{"formula": "WMo3Te4S4", "sg": "P-6m2", "xc": "r2SCAN+rVV10", "mean Bader charge (W) [e]": 1.50, "mean Bader charge (Mo) [e]": 0.85, "mean Bader charge (Te) [e]": -0.27, "mean Bader charge (S) [e]": -0.74}
{"formula": "C38H22Br2N2O6Zn", "sg": "P-1", "xc": "r2SCAN+rVV10", "formation energy [eV/atom]": -0.1}